Calculated properties

Q: What does r²SCAN give for BaHfH6 (P2/c)?
A: The magnitude of e²qQ/h at the Hf site is 2205 MHz and the highest pure quadrupole resonance frequency of hafnium is 462 MHz.

Q: What does r2SCAN+U shifted to the HSE06 gap give for BiCoPa2O8 (#82)?
A: The ordinary refractive index at 589 nm is 2.65 and the refractive index for 589 nm light polarised parallel to the c-axis is 2.61.

Q: What does r2SCAN+rVV10 give for RbK3Zn4Cl12 (R32)?
A: The computed band gap is 4.94 eV.

Q: What does r2SCAN+rVV10 give for AsS2 (#2)?
A: The C11 is 28.1 GPa, the C12 is 7.1 GPa, the C13 is 7.5 GPa, the C22 is 20.1 GPa, the C23 is 10.8 GPa and the C33 is 60.1 GPa.

Task: estimate the r²SCAN result for LiRhPtGa (#216).
Answer: real permittivity ε′ at 633 nm -4.0 and imaginary part of the relative permittivity at 633 nm 20

Task: estimate the r²SCAN result for La5Ag2C2 (Pbam).
Answer: DOS at E_F 0.77 per eV per atom

Task: estimate the r²SCAN result for Y5Co2B6 (R-3m).
Answer: average Bader volume per Y atom 19.4 Å^3, average Bader volume per Co atom 18.1 Å^3 and average Bader volume per B atom 8.8 Å^3

Task: estimate the r²SCAN result for the 99Ru Mössbauer effect in MgRuSn (#43).
Answer: Ru isomer shift δ (vs. Ru metal) -0.72 mm/s, nuclear quadrupole coupling constant of ruthenium -0.37 mm/s, main component V_zz of the EFG tensor at Ru -4.76 ×10²¹ V/m² and (V_xx − V_yy)/V_zz at the Ru site 0.88

Task: estimate the r²SCAN result for La6Co2Ga (#71).
Answer: La 5d contribution to N(E_F) in states per eV per La atom 0.80, La 4f contribution to N(E_F) in states per eV per La atom 0.086, Co 3d contribution to N(E_F) in states per eV per Co atom 0.57, Ga 4s contribution to N(E_F) in states per eV per Ga atom 0.039 and Ga 4p contribution to N(E_F) in states per eV per Ga atom 0.62

Task: estimate the r²SCAN result for tetragonal Nb5Ge3.
Answer: plasma frequency 2.78 eV, RMS Fermi velocity 3.29 ×10⁵ m/s, ρ_0λ product 22.8 ×10⁻¹⁶ Ω m², minimum unscreened plasma frequency 2.75 eV, max. plasma freq. 2.79 eV and best-axis ρλ 21.3 ×10⁻¹⁶ Ω m²

Task: estimate the r²SCAN result for K2NaAgF6 (#225).
Answer: average K Bader charge 0.91 e, average Na Bader charge 0.90 e, average Ag Bader charge 1.57 e and average F Bader charge -0.72 e

Q: What does r²SCAN give for Hf2RhIr (#63)?
A: The absorptive part of the interband relative permittivity at 3 eV is 12 and the absorptive part of the interband relative permittivity at 5 eV is 15.